Simulation summary

At the PBE level, B1 C4 Nb4 V2 [C2/m] shows a maximum atom-resolved spin moment of 0.000 Bohr magnetons.